{"formula": "EuTaO4", "sg": "P2/c", "xc": "HSE", "band gap by HSE06 [eV]": 3.50}